With r2SCAN meta-GGA, we obtain for an O atom (bonded to 4 Zn; 3.39 Å from the defect) at an O vacancy holding two H (charge +2; as one H on metal and a hydroxyl; the missing O was bonded to 2 In and 2 Zn; nearest metals Zn at 2.0 Å, In at 2.1 Å, In at 2.6 Å, Zn at 3.0 Å and Zn at 3.0 Å) in non-crystalline In-Zn oxide of metal composition In:Zn = 1:2 (remark: such values missed their lab check; a learned potential made the glass) a NQCC C_Q for ¹⁷O of 2.88 MHz and an electric-field-gradient (EFG) asymmetry η of 0.79.